{"compound": "amorphous indium gallium zinc oxide with an atomic ratio of In:Ga:Zn = 10:1:1", "system": "Ga atom (with a share of the trapped electrons; neighbours O at 1.84, 1.88 and 1.91 Å; nearest metal In at 2.86 Å; 1.61 Å from the defect) at an O vacancy with one H 2.7 Å away (charge -1; as H on metal; the missing O was bonded to 3 In; the metals nearest to the vacant site are Ga at 1.6 Å, In at 2.1 Å, In at 2.1 Å, In at 2.2 Å and In at 3.9 Å)", "method": "HSE06 on r2SCAN geometries", "remark": "such values missed their lab check; a learned potential made the glass; it may ionize in a larger cell; metals trap two of the electrons, and in HSE06 such forms are almost never as stable as charge +1; the sign means little, as η is near 1", "⁷¹Ga QCC (C_Q) [MHz]": -13.1, "EFG asymmetry parameter η": 0.90}
{"compound": "surface reaction cyclo[CH2CH2CH2CH2CH2CH2]* -> cyclo[CH2CH2CH2CH2CH2CH]* + H* on the (131) face of C54 TiSi2, Si/Ti-terminated, in the a < b < c setting", "method": "harmonic transition-state theory on r2SCAN+rVV10//rev-vdW-DF2", "remark": "the same calculation in rev-vdW-DF2 missed its lab check on barriers", "log10(kf/s⁻¹) at 200 °C": 3.9, "log10(kf/s⁻¹) at 300 °C": 5.4, "log10(kf/s⁻¹) at 400 °C": 6.4, "log10 of the backward rate constant in site⁻¹ s⁻¹ at 300 °C and unit coverages": 7.2, "log10 of the reaction probability per gas-surface collision at 300 °C": -3.2}
{"compound": "4H-SiC(000-1), with one H on each top C atom, after adsorbing 3.1 HF per nm²", "system": "0.98 nm² cell", "method": "r2SCAN+rVV10", "remark": "a rebuilt layer, which a real surface needn't reach; on the hexagonally stacked one of this polytype's two terraces; this method missed its lab check on level shifts", "vacuum level shift relative to the unmodified surface, referenced to the electrostatic potential deep in the slab [eV]": 0.85}
{"compound": "N-decorated O vacancy near the interface of amorphous Al2O3 on amorphous InGaZnO4", "system": "0.2 Å into the amorphous InGaZnO4 from interface 1", "method": "r2SCAN", "remark": "one site in one model; a metastable level in HSE06; the glass itself may hold the carrier; the defect moves or rebonds away from this site; includes a wider rearrangement of the stack; the same calculation in HSE06 missed its lab check", "thermodynamic transition level ε(+3/+2) relative to the valence band maximum of amorphous InGaZnO4 [eV]": 0.74}
{"compound": "beta-Ga2O3", "space_group": "C2/m", "system": "Se on O's site, charge +2, on the O site with 3 Ga at 1.84 to 1.94 Å, atom: Se with 1 O at 1.86 Å and 3 Ga at 2.35 to 2.68 Å, part of the defect", "method": "HSE06 ΔSCF on r2SCAN geometries", "remark": "such values missed their lab check, which had only other elements", "Se 3d binding energy minus that of selenium substituting for oxygen in charge state 0 [eV]": 2.74}
{"compound": "amorphous indium gallium zinc oxide with an atomic ratio of In:Ga:Zn = 1:4:1", "system": "Ga atom (bonded to 4 O; 3.30 Å from the defect) at interstitial H (charge +1; as a hydroxyl; nearest metals Ga at 2.4 Å, Zn at 2.5 Å, Ga at 3.1 Å, Ga at 3.2 Å and Ga at 3.3 Å)", "method": "r2SCAN", "remark": "not checked against measurements; a learned potential made the glass; includes a lasting rearrangement of the glass; without the cell's charged background, about 0.2 eV higher per unit of positive charge; with the core hole its sign may differ", "initial-state Ga 1s binding energy relative to the average for gallium in the defect-free film [eV]": 0.30, "initial-state contribution to the Ga 1s binding energy shift, referenced to the same atom with no defect present [eV]": 0.06}
{"compound": "AlF3 (aluminium trifluoride)", "system": "F PKA, α-AlF3 structure, bonded to 2 Al, 176-atom cell at 0 K, kicked along [0.76 0.24 -1 0.91], 28° from pointing at a bonded neighbour, on a line that passes 0.7 Å from the F atom 5.0 Å ahead", "method": "r2SCAN molecular dynamics", "greatest distance of the primary recoil atom from its original site for an initial kinetic energy of 11.9 eV [Å]": 1.19, "greatest distance of the primary recoil atom from its original site for an initial kinetic energy of 14.3 eV [Å]": 1.32, "greatest distance of the primary recoil atom from its original site for an initial kinetic energy of 17.2 eV [Å]": 1.48, "greatest distance of the primary recoil atom from its original site for an initial kinetic energy of 20.6 eV [Å]": 1.69, "greatest distance of the primary recoil atom from its original site for an initial kinetic energy of 24.8 eV [Å]": 1.97, "greatest distance of the primary recoil atom from its original site for an initial kinetic energy of 29.7 eV [Å]": 2.30}
{"compound": "h-boron nitride", "system": "B-site Mg complexed with a H interstitial, at the measured lattice, charge 0, atom: N with 1 H at 1.02 Å, 2 B at 1.45 Å and 1 Mg at 2.10 Å, 1.0 Å from the defect", "method": "PBEsol ΔSCF on r2SCAN geometries", "remark": "such values missed their lab check", "EB(N 1s) − EB(N 1s, perfect crystal) [eV]": 0.38}